Computed values

## TlMnTeO6 (P312)
DFT (r2SCAN) results
formation energy: -1.31 eV atom⁻¹

## V$_{2}$MoO$_{8}$ (Cmm2)
hybrid DFT (HSE06) results
calculated minimum vertical gap between the valence and conduction bands: 2.61 eV